Task: estimate the LDA result for hexagonal ZrCuSn (space group P63mc, #186) (+0.5% (0001) biaxial strain).
Answer: calculated band gap E_g 0.00 eV

Task: estimate the HSE result for tetragonal RuCu8 (space group I4/mmm, #139) (external pressure of 6 GPa).
Answer: calculated band gap E_g 0.00 eV